Simulation summary

When Li₃SrCrN₃ (R3̄, No. 148) is calculated with r2SCAN, the mh* (ab plane) is 3.6 m₀ and the hole effective mass along the c axis is 2.0 m₀.
When SrRu₂O₆ (P6₃/mcm, No. 193) is calculated with r2SCAN, the principal component of the electric field gradient at the strontium site is -4.02 ×10²¹ V/m², the asymmetry parameter of the electric field gradient at Sr is 0.00, the magnitude of CQ(Sr) is 29.6 MHz, the highest pure quadrupole resonance frequency of strontium is 4.94 MHz, the principal component of the electric field gradient at the ruthenium site is 4.84 ×10²¹ V/m² and the asymmetry parameter of the electric field gradient at Ru is 0.00.